Relaxed structures from a DFT study of these cases:
- N on Si's site with added H near the interface of pseudomorphic Si0.75Ge0.25 on Si(001)
- N on Si's site near the interface of pseudomorphic Si0.75Ge0.25 on Si(001)

They can include metastable forms and reference structures, such as a clean host or a free molecule. Learned potentials proposed many of the starting structures, and made any amorphous part.

A periodic cell (Ge30HNSi209, charge +2), relaxed in r2SCAN:
241
Lattice="12.174 0 0 0 12.174 0 0 0 32.9198" pbc="T T T"
Si 7.917 0.601 0.691
Si 11.566 1.857 0.696
Si 3.04 3.032 0.712
Si 6.682 4.288 0.693
Ge 10.345 5.476 0.716
Si 1.832 6.686 0.709
Si 5.472 7.927 0.707
Ge 9.122 9.137 0.715
Ge 0.63 10.31 0.691
Si 4.273 11.565 0.717
Ge 0.018 0.026 2.088
Si 3.664 1.215 2.082
Ge 7.314 2.444 2.086
Si 10.972 3.636 2.111
Si 2.41 4.851 2.061
Si 6.111 6.11 2.058
Si 9.755 7.311 2.12
Si 1.236 8.482 2.107
Si 4.865 9.738 2.09
Si 8.478 10.98 2.091
Ge 4.256 5.492 3.438
Si 7.92 6.707 3.441
Si 1.871 0.604 3.467
Si 5.477 1.792 3.464
Si 9.169 3.025 3.481
Si 0.612 4.275 3.463
Si 11.589 7.893 3.476
Si 3.048 9.132 3.466
Si 6.681 10.347 3.467
Ge 10.316 11.567 3.498
Si 3.619 7.314 4.839
Si 7.312 8.512 4.8
Si 10.986 9.709 4.83
Si 2.475 10.968 4.827
Si 6.095 12.17 4.845
Si 9.73 1.239 4.899
Ge 1.221 2.43 4.864
Ge 4.878 3.622 4.876
Ge 8.544 4.877 4.857
Si 0.016 6.08 4.861
Si 7.897 0.627 6.227
Si 1.838 6.679 6.231
Ge 5.491 7.871 6.2
Ge 9.162 9.066 6.211
Ge 0.632 10.358 6.228
Si 4.269 11.604 6.207
Si 11.554 1.818 6.268
Si 3.041 3.04 6.28
Si 6.719 4.243 6.26
Si 10.398 5.459 6.254
Si 0.014 0.022 7.644
Si 3.661 1.216 7.621
Si 7.316 2.43 7.621
Si 10.987 3.646 7.635
Si 2.441 4.867 7.622
Si 6.095 6.045 7.622
Si 9.76 7.24 7.636
Si 1.221 8.493 7.594
Ge 4.889 9.768 7.601
Ge 8.556 10.96 7.618
Si 1.845 0.624 9.001
Si 5.484 1.841 8.975
Si 9.158 3.006 8.977
Si 0.636 4.258 9.012
Si 4.277 5.432 8.98
Si 7.925 6.638 8.966
Ge 11.6 7.885 9.041
Ge 3.022 9.132 9.014
Si 6.722 10.328 8.994
Si 10.396 11.553 9.022
Si 8.551 4.835 10.318
Ge 6.13 0.009 10.362
Si 9.76 1.2 10.362
Si 1.261 2.449 10.374
Si 4.868 3.634 10.376
Si 0.092 6.045 10.44
Ge 3.655 7.238 10.41
Ge 7.344 8.483 10.386
Si 10.979 9.749 10.415
Si 2.378 10.978 10.385
Si 6.744 4.203 11.681
Ge 10.352 5.497 11.742
Si 7.97 0.581 11.757
Ge 11.601 1.785 11.76
Si 3.062 3.041 11.777
Si 5.477 7.877 11.782
Si 9.164 9.151 11.783
Si 0.623 10.326 11.791
Ge 4.259 11.531 11.753
Si 1.889 6.623 11.889
Si 6.377 6.101 12.994
Si 3.577 1.206 13.136
Si 7.365 2.439 13.099
Si 9.757 7.342 13.138
Si 1.259 8.504 13.145
Ge 10.938 3.643 13.186
Ge 4.886 9.691 13.21
Si 8.553 10.963 13.157
Si 0.019 12.126 13.179
Si 2.49 4.768 13.288
H 5.375 5.417 14.126
Ge 5.546 1.6 14.349
Si 1.832 0.554 14.547
Si 7.981 6.734 14.549
Ge 11.578 7.946 14.536
Si 6.748 10.349 14.53
Si 10.363 11.559 14.532
Si 9.081 3.068 14.555
Si 0.603 4.233 14.554
Si 3.03 9.066 14.566
Si 4.091 5.168 15.078
Ge 9.762 1.238 15.921
Ge 1.349 2.453 15.937
Si 8.315 4.838 15.903
Si 7.291 8.534 15.925
Si 10.94 9.773 15.936
Si 2.442 10.915 15.919
Ge 12.11 6.047 15.954
Si 3.621 7.284 16
Si 6.108 12.133 15.954
N 4.67 4 16.299
Si 3.278 3.217 17.239
Si 6.307 4.275 17.166
Si 7.903 0.626 17.307
Si 11.621 1.865 17.321
Si 10.189 5.442 17.294
Si 5.462 7.942 17.309
Si 9.115 9.142 17.289
Si 0.598 10.37 17.288
Si 4.249 11.575 17.28
Si 1.778 6.705 17.357
Si 3.701 1.291 18.588
Si 7.173 2.487 18.559
Si 9.699 7.308 18.648
Si 12.172 0.02 18.654
Si 10.911 3.666 18.652
Si 2.424 4.883 18.681
Si 6.03 6.098 18.65
Si 1.186 8.557 18.672
Si 4.855 9.77 18.663
Si 8.503 10.968 18.659
Si 9.04 3.073 19.947
Si 1.84 0.678 19.959
Si 5.465 1.835 20.029
Si 0.571 4.276 20.008
Si 4.228 5.518 20.046
Si 7.878 6.696 20.002
Si 11.531 7.924 20.009
Si 3.025 9.161 20.018
Si 6.682 10.363 20.023
Si 10.333 11.586 20.005
Si 9.681 1.247 21.332
Si 2.431 11.014 21.344
Si 6.075 0.012 21.384
Si 1.194 2.457 21.362
Si 4.848 3.674 21.377
Si 8.493 4.879 21.361
Si 12.157 6.107 21.37
Si 3.627 7.344 21.395
Si 7.276 8.527 21.369
Si 10.931 9.758 21.366
Si 7.898 0.622 22.735
Si 11.524 1.848 22.699
Si 3.018 3.065 22.729
Si 6.677 4.274 22.735
Si 10.327 5.487 22.72
Si 1.801 6.721 22.739
Si 5.461 7.934 22.744
Si 9.109 9.14 22.727
Si 0.596 10.383 22.705
Si 4.243 11.588 22.734
Si 12.143 0.024 24.07
Si 3.632 1.24 24.09
Si 7.289 2.448 24.093
Si 10.94 3.666 24.082
Si 2.417 4.891 24.092
Si 6.073 6.102 24.095
Si 9.723 7.314 24.084
Si 1.201 8.557 24.082
Si 4.852 9.762 24.096
Si 8.506 10.967 24.091
Si 1.8 0.628 25.439
Si 9.118 3.054 25.449
Si 0.592 4.275 25.447
Si 11.551 7.932 25.442
Si 3.027 9.149 25.45
Si 10.334 11.577 25.448
Si 5.462 1.84 25.451
Si 4.246 5.492 25.451
Si 7.903 6.707 25.451
Si 6.681 10.364 25.454
Si 6.072 0.015 26.813
Si 9.728 1.23 26.812
Si 1.204 2.451 26.81
Si 4.858 3.665 26.811
Si 8.511 4.878 26.811
Si 12.162 6.104 26.806
Si 3.639 7.32 26.807
Si 7.295 8.535 26.809
Si 10.945 9.753 26.81
Si 2.417 10.978 26.804
Si 7.901 0.619 28.171
Si 11.557 1.839 28.174
Si 3.035 3.054 28.17
Si 6.685 4.268 28.172
Si 10.339 5.487 28.168
Si 1.817 6.708 28.168
Si 5.47 7.921 28.164
Si 9.121 9.144 28.172
Si 0.6 10.359 28.168
Si 4.245 11.579 28.17
Si 12.172 0.011 29.53
Si 3.645 1.231 29.536
Si 7.293 2.442 29.535
Si 10.951 3.664 29.538
Si 2.43 4.882 29.528
Si 6.073 6.094 29.528
Si 9.728 7.311 29.526
Si 1.214 8.534 29.53
Si 4.864 9.746 29.522
Si 8.514 10.97 29.534
Si 1.824 0.615 30.896
Si 5.471 1.833 30.903
Si 9.122 3.047 30.894
Si 0.612 4.27 30.892
Si 4.253 5.485 30.898
Si 7.9 6.703 30.885
Si 11.56 7.914 30.879
Si 3.05 9.131 30.889
Si 6.686 10.356 30.888
Si 10.348 11.58 30.889
Si 8.494 4.872 32.24
Si 0.017 6.102 32.247
Si 7.274 8.521 32.243
Si 10.951 9.741 32.223
Si 2.473 10.965 32.243
Si 6.086 0.003 32.261
Si 9.742 1.226 32.262
Si 1.218 2.443 32.257
Si 4.856 3.659 32.265
Si 3.649 7.309 32.266

A periodic cell (Ge30HNSi209, charge +2), relaxed in r2SCAN:
241
Lattice="12.174 0 0 0 12.174 0 0 0 32.9198" pbc="T T T"
Si 7.918 0.601 0.693
Si 11.565 1.857 0.7
Si 3.039 3.033 0.714
Si 6.682 4.288 0.694
Ge 10.344 5.475 0.719
Si 1.831 6.687 0.71
Si 5.472 7.928 0.708
Ge 9.123 9.137 0.717
Ge 0.63 10.311 0.694
Si 4.272 11.567 0.72
Ge 0.016 0.026 2.092
Si 3.662 1.216 2.086
Ge 7.313 2.444 2.088
Si 10.969 3.635 2.116
Si 2.409 4.853 2.064
Si 6.11 6.111 2.059
Si 9.754 7.31 2.123
Si 1.234 8.482 2.111
Si 4.864 9.739 2.091
Si 8.479 10.979 2.094
Ge 4.255 5.492 3.439
Si 7.918 6.705 3.443
Si 1.868 0.606 3.473
Si 5.476 1.792 3.467
Si 9.166 3.022 3.488
Si 0.61 4.277 3.467
Si 11.588 7.891 3.48
Si 3.048 9.133 3.468
Si 6.681 10.346 3.469
Ge 10.316 11.564 3.504
Si 3.62 7.314 4.842
Si 7.309 8.51 4.803
Si 10.984 9.704 4.837
Si 2.476 10.968 4.83
Si 6.096 12.169 4.846
Si 9.725 1.234 4.907
Ge 1.216 2.433 4.872
Ge 4.877 3.623 4.878
Ge 8.54 4.875 4.861
Si 0.013 6.079 4.869
Si 7.893 0.618 6.239
Si 1.841 6.678 6.234
Ge 5.49 7.868 6.206
Ge 9.157 9.061 6.217
Ge 0.635 10.355 6.231
Si 4.273 11.6 6.208
Si 11.545 1.823 6.276
Si 3.04 3.041 6.283
Si 6.716 4.243 6.266
Si 10.391 5.458 6.261
Si 0.014 0.022 7.639
Si 3.668 1.215 7.619
Si 7.314 2.428 7.625
Si 10.969 3.647 7.65
Si 2.444 4.868 7.627
Si 6.091 6.043 7.633
Si 9.748 7.236 7.645
Si 1.23 8.492 7.601
Ge 4.891 9.766 7.607
Ge 8.542 10.945 7.634
Si 1.852 0.615 8.99
Si 5.487 1.841 8.979
Si 9.134 3.021 9.002
Si 0.632 4.258 9.006
Si 4.276 5.427 8.995
Si 7.915 6.637 8.984
Ge 11.598 7.886 9.031
Ge 3.036 9.12 9.027
Si 6.714 10.297 9.024
Si 10.393 11.556 9.013
Ge 6.132 0.005 10.36
Si 9.754 1.199 10.357
Si 1.277 2.444 10.353
Si 4.881 3.629 10.39
Si 8.498 4.838 10.36
Si 0.087 6.048 10.43
Ge 3.674 7.235 10.437
Ge 7.299 8.445 10.437
Si 10.978 9.753 10.4
Si 2.383 10.976 10.382
Ge 11.622 1.766 11.723
Ge 10.341 5.503 11.722
Si 7.971 0.576 11.759
Si 3.061 3.046 11.767
Si 6.695 4.252 11.76
Si 9.158 9.16 11.755
Si 0.622 10.32 11.779
Ge 4.266 11.522 11.752
Si 1.883 6.616 11.877
Si 5.483 7.766 11.886
Si 3.589 1.212 13.123
Si 7.362 2.446 13.084
Ge 11.006 3.647 13.126
Si 9.739 7.354 13.104
Si 1.258 8.501 13.135
Ge 4.881 9.667 13.197
Si 8.55 10.955 13.153
Si 0.024 12.121 13.164
Si 2.542 4.79 13.279
Si 6.058 5.926 13.311
Ge 5.552 1.614 14.352
Si 1.84 0.55 14.527
Si 9.16 3.015 14.477
Si 0.647 4.245 14.524
Si 7.925 6.767 14.466
Ge 11.562 7.951 14.513
Si 6.742 10.332 14.521
Si 10.367 11.554 14.518
Si 3.027 9.071 14.563
Si 4.31 5.246 14.88
Si 8.743 4.962 15.68
Ge 9.775 1.228 15.92
Ge 1.334 2.446 15.903
Ge 0.009 6.071 15.918
Si 3.641 7.259 15.94
Si 7.309 8.528 15.924
Si 10.95 9.775 15.926
Si 2.443 10.921 15.909
Si 6.101 12.124 15.933
N 4.645 4.021 16.261
H 7.26 4.523 16.258
Si 3.24 3.241 17.18
Si 7.894 0.622 17.282
Si 11.631 1.861 17.311
Si 6.077 4.22 17.312
Si 10.321 5.48 17.332
Si 1.827 6.731 17.336
Si 5.448 7.966 17.269
Si 9.125 9.157 17.279
Si 0.603 10.377 17.28
Si 4.246 11.588 17.27
Si 3.694 1.319 18.558
Si 7.165 2.455 18.572
Si 9.712 7.335 18.648
Si 0.002 0.022 18.65
Si 10.933 3.651 18.659
Si 2.418 4.892 18.658
Si 6.011 6.153 18.651
Si 1.196 8.563 18.658
Si 4.853 9.78 18.651
Si 8.506 10.978 18.652
Si 1.846 0.687 19.947
Si 9.041 3.084 19.94
Si 5.445 1.826 20.034
Si 0.584 4.279 20.011
Si 4.215 5.518 20.042
Si 7.888 6.696 19.993
Si 11.545 7.937 20.009
Si 3.028 9.168 20.01
Si 6.681 10.367 20.011
Si 10.336 11.593 20
Si 9.681 1.254 21.325
Si 2.435 11.021 21.335
Si 6.072 0.006 21.384
Si 1.202 2.459 21.36
Si 4.85 3.677 21.374
Si 8.494 4.883 21.359
Si 12.16 6.113 21.366
Si 3.624 7.351 21.39
Si 7.279 8.531 21.358
Si 10.935 9.767 21.364
Si 7.897 0.627 22.729
Si 11.526 1.855 22.693
Si 3.022 3.068 22.731
Si 6.678 4.277 22.733
Si 10.33 5.492 22.716
Si 1.802 6.724 22.738
Si 5.464 7.935 22.736
Si 9.111 9.144 22.72
Si 0.601 10.392 22.7
Si 4.242 11.588 22.734
Si 12.143 0.03 24.067
Si 3.635 1.242 24.09
Si 7.29 2.45 24.091
Si 10.941 3.67 24.079
Si 2.418 4.895 24.092
Si 6.074 6.106 24.092
Si 9.724 7.319 24.08
Si 1.202 8.564 24.079
Si 4.853 9.761 24.093
Si 8.506 10.971 24.086
Si 1.8 0.632 25.437
Si 9.12 3.057 25.446
Si 0.593 4.279 25.446
Si 7.904 6.71 25.449
Si 11.552 7.936 25.439
Si 3.028 9.151 25.448
Si 10.334 11.581 25.444
Si 5.464 1.843 25.451
Si 4.248 5.495 25.451
Si 6.682 10.367 25.45
Si 6.073 0.016 26.812
Si 9.729 1.232 26.81
Si 1.204 2.454 26.809
Si 4.859 3.668 26.81
Si 8.511 4.881 26.809
Si 12.162 6.108 26.804
Si 3.639 7.323 26.807
Si 7.296 8.537 26.808
Si 10.945 9.756 26.808
Si 2.418 10.98 26.802
Si 7.902 0.621 28.171
Si 11.557 1.841 28.173
Si 3.035 3.057 28.17
Si 6.686 4.27 28.172
Si 10.339 5.489 28.167
Si 1.817 6.71 28.168
Si 5.47 7.924 28.164
Si 9.122 9.146 28.171
Si 0.601 10.361 28.167
Si 4.245 11.581 28.169
Si 12.172 0.013 29.53
Si 3.645 1.233 29.536
Si 7.294 2.444 29.535
Si 10.951 3.666 29.537
Si 2.429 4.884 29.529
Si 6.074 6.096 29.529
Si 9.728 7.313 29.526
Si 1.214 8.536 29.53
Si 4.864 9.749 29.522
Si 8.514 10.972 29.534
Si 1.824 0.616 30.897
Si 5.471 1.835 30.904
Si 9.122 3.048 30.894
Si 0.612 4.271 30.893
Si 4.253 5.487 30.899
Si 7.9 6.705 30.885
Si 11.559 7.915 30.88
Si 3.05 9.133 30.89
Si 6.686 10.358 30.89
Si 10.348 11.582 30.889
Si 8.494 4.873 32.242
Si 0.016 6.103 32.249
Si 7.274 8.523 32.244
Si 10.951 9.742 32.224
Si 2.472 10.967 32.244
Si 6.085 0.004 32.263
Si 9.742 1.227 32.264
Si 1.217 2.444 32.259
Si 4.855 3.661 32.267
Si 3.648 7.311 32.267

A periodic cell (Ge30HNSi209, charge +2), relaxed in r2SCAN:
241
Lattice="12.174 0 0 0 12.174 0 0 0 32.9198" pbc="T T T"
Si 7.918 0.6 0.691
Si 11.566 1.856 0.697
Si 3.041 3.033 0.712
Si 6.683 4.287 0.692
Ge 10.345 5.473 0.715
Si 1.832 6.686 0.708
Si 5.473 7.926 0.706
Ge 9.123 9.136 0.715
Ge 0.631 10.309 0.691
Si 4.273 11.566 0.718
Ge 0.013 0.026 2.091
Si 3.659 1.216 2.087
Ge 7.309 2.444 2.088
Si 10.966 3.635 2.114
Si 2.406 4.852 2.064
Si 6.107 6.11 2.059
Si 9.751 7.309 2.122
Si 1.232 8.481 2.109
Si 4.862 9.737 2.09
Si 8.474 10.979 2.094
Ge 4.255 5.486 3.44
Si 7.918 6.701 3.442
Si 1.866 0.601 3.472
Si 5.474 1.789 3.467
Si 9.165 3.018 3.486
Si 0.609 4.269 3.466
Si 11.587 7.885 3.478
Si 3.048 9.127 3.466
Si 6.678 10.343 3.469
Ge 10.313 11.56 3.502
Si 3.614 7.31 4.843
Si 7.305 8.508 4.804
Si 10.978 9.7 4.836
Si 2.472 10.962 4.828
Si 9.72 1.232 4.907
Ge 1.208 2.427 4.875
Ge 4.871 3.619 4.883
Ge 8.535 4.872 4.864
Si 0.007 6.073 4.867
Si 6.089 12.167 4.851
Si 7.891 0.613 6.239
Si 1.835 6.665 6.233
Ge 5.488 7.859 6.206
Ge 9.154 9.055 6.218
Ge 0.633 10.345 6.226
Si 4.266 11.595 6.211
Si 11.539 1.813 6.279
Si 3.035 3.031 6.286
Si 6.714 4.235 6.269
Si 10.39 5.45 6.262
Si 0.01 0.008 7.639
Si 3.656 1.208 7.629
Si 7.308 2.423 7.631
Si 2.434 4.859 7.633
Si 6.085 6.037 7.637
Si 9.739 7.229 7.647
Si 1.215 8.48 7.596
Ge 4.883 9.759 7.607
Ge 8.539 10.944 7.635
Si 10.962 3.641 7.655
Si 1.838 0.608 8.999
Si 5.481 1.83 8.984
Si 9.131 3.01 9.008
Si 0.625 4.246 9.015
Si 4.27 5.415 8.996
Si 7.912 6.623 8.989
Ge 11.59 7.875 9.037
Ge 3.023 9.105 9.013
Si 6.712 10.293 9.018
Si 10.398 11.537 9.016
Si 9.76 1.183 10.353
Si 1.258 2.437 10.376
Si 4.873 3.621 10.396
Si 8.489 4.826 10.373
Si 0.067 6.037 10.437
Ge 3.662 7.23 10.431
Ge 7.299 8.446 10.431
Si 10.964 9.734 10.418
Si 2.368 10.955 10.372
Ge 6.124 12.168 10.365
Si 7.983 0.562 11.743
Ge 10.331 5.485 11.744
Ge 4.244 11.504 11.734
Ge 11.597 1.776 11.754
Si 3.058 3.027 11.775
Si 6.691 4.222 11.771
Si 9.15 9.126 11.781
Si 0.616 10.313 11.785
Si 1.869 6.616 11.869
Si 5.478 7.777 11.861
Si 3.606 1.181 13.112
Si 7.359 2.396 13.078
Si 9.706 7.315 13.147
Si 1.244 8.494 13.144
Ge 10.944 3.64 13.185
Ge 4.881 9.668 13.193
Si 8.546 10.944 13.152
Si 0.021 12.121 13.173
Si 2.51 4.789 13.265
Si 6.071 5.954 13.275
Ge 5.556 1.591 14.336
Si 1.85 0.558 14.522
Si 9.077 3.049 14.536
Si 0.627 4.251 14.532
Si 7.91 6.69 14.527
Ge 11.55 7.936 14.521
Si 6.749 10.308 14.527
Si 10.363 11.549 14.521
Si 3.023 9.081 14.56
Si 4.293 5.361 14.796
H 5.012 3.228 15.625
Ge 9.767 1.233 15.909
Ge 1.351 2.462 15.905
Si 8.376 4.847 15.891
Ge 12.13 6.055 15.941
Si 7.307 8.504 15.915
Si 10.943 9.77 15.928
Si 2.444 10.931 15.91
Si 6.117 12.111 15.905
Si 3.629 7.292 15.967
N 4.743 4.05 16.224
Si 3.24 3.258 17.236
Si 6.431 4.333 17.217
Si 7.898 0.619 17.282
Si 11.632 1.867 17.303
Si 10.227 5.447 17.289
Si 1.796 6.735 17.328
Si 5.46 7.969 17.287
Si 9.12 9.143 17.28
Si 0.604 10.378 17.275
Si 4.266 11.592 17.256
Si 0.009 0.029 18.642
Si 3.72 1.319 18.563
Si 7.2 2.481 18.562
Si 10.934 3.668 18.643
Si 9.717 7.314 18.639
Si 8.511 10.975 18.646
Si 2.441 4.934 18.671
Si 6.034 6.148 18.657
Si 1.197 8.57 18.659
Si 4.858 9.79 18.652
Si 1.857 0.69 19.94
Si 9.066 3.074 19.944
Si 5.478 1.848 20.02
Si 0.594 4.282 19.995
Si 4.245 5.533 20.049
Si 7.896 6.712 19.999
Si 11.546 7.933 20
Si 3.035 9.173 20.008
Si 6.691 10.372 20.011
Si 10.344 11.593 19.994
Si 9.697 1.25 21.329
Si 2.443 11.026 21.332
Si 6.084 0.02 21.373
Si 1.211 2.464 21.351
Si 4.861 3.682 21.372
Si 8.506 4.885 21.351
Si 12.172 6.114 21.358
Si 3.636 7.359 21.391
Si 7.289 8.541 21.365
Si 10.942 9.767 21.357
Si 7.908 0.63 22.727
Si 11.54 1.855 22.691
Si 3.032 3.073 22.724
Si 6.691 4.283 22.729
Si 10.341 5.494 22.709
Si 1.812 6.729 22.734
Si 5.473 7.944 22.739
Si 9.121 9.152 22.721
Si 0.608 10.395 22.695
Si 4.255 11.597 22.726
Si 12.154 0.033 24.065
Si 3.642 1.247 24.086
Si 7.298 2.455 24.087
Si 10.95 3.674 24.075
Si 2.426 4.899 24.087
Si 6.082 6.11 24.09
Si 9.734 7.323 24.075
Si 1.209 8.568 24.075
Si 4.861 9.771 24.09
Si 8.514 10.977 24.086
Si 1.81 0.635 25.435
Si 5.472 1.847 25.446
Si 9.129 3.061 25.443
Si 0.602 4.282 25.442
Si 4.256 5.498 25.447
Si 7.915 6.714 25.445
Si 11.56 7.941 25.436
Si 3.036 9.157 25.444
Si 6.69 10.372 25.449
Si 10.343 11.587 25.443
Si 6.078 0.021 26.809
Si 9.735 1.237 26.808
Si 1.21 2.458 26.805
Si 4.864 3.672 26.807
Si 8.517 4.885 26.805
Si 12.169 6.112 26.8
Si 3.645 7.327 26.802
Si 7.302 8.541 26.804
Si 10.95 9.761 26.805
Si 2.424 10.984 26.801
Si 7.908 0.625 28.168
Si 11.564 1.845 28.17
Si 3.042 3.06 28.166
Si 6.692 4.274 28.168
Si 10.346 5.493 28.164
Si 1.824 6.714 28.164
Si 5.477 7.926 28.16
Si 9.128 9.15 28.168
Si 0.607 10.365 28.165
Si 4.252 11.584 28.167
Si 0.001 0.016 29.528
Si 3.648 1.236 29.533
Si 7.296 2.447 29.532
Si 10.954 3.669 29.534
Si 2.433 4.887 29.525
Si 6.076 6.099 29.525
Si 9.731 7.316 29.523
Si 1.217 8.54 29.527
Si 4.867 9.752 29.519
Si 8.517 10.976 29.531
Si 1.828 0.618 30.895
Si 5.475 1.836 30.901
Si 9.126 3.05 30.891
Si 0.616 4.273 30.89
Si 4.256 5.488 30.895
Si 7.904 6.706 30.882
Si 11.563 7.917 30.878
Si 3.054 9.134 30.887
Si 6.69 10.36 30.887
Si 10.351 11.583 30.886
Si 8.493 4.875 32.239
Si 0.017 6.104 32.246
Si 7.274 8.524 32.241
Si 10.95 9.744 32.223
Si 2.472 10.968 32.242
Si 6.085 0.006 32.261
Si 9.741 1.228 32.262
Si 1.218 2.446 32.257
Si 4.855 3.662 32.264
Si 3.649 7.311 32.265
